TASK gives AgTlGeBr6 (space group P312) an orientationally averaged effective hole mass (harmonic average) of 1.411 m_0. HSE06+D3(BJ) predicts that CdZnI3Br (space group P1) (remark: doubtful) has an orientationally averaged effective hole mass (harmonic average) of 0.703 m_0. TASK gives SrAl2Bi2 (space group #194) an orientationally averaged effective hole mass (harmonic average) of 0.134 m_0. MVS predicts that KSrSb (space group P4/nmm) (remark: doubtful) has an orientationally averaged effective hole mass (harmonic average) of 1.188 m_0.